[PET-OMAD-S (machine-learned potential)] KAgCl2 (P4/mmm) (remark: doubtful: the cell and its end members may not have kept one structure): energy of mixing from AgCl and KCl in the Fm-3m structure = 84.50 meV/atom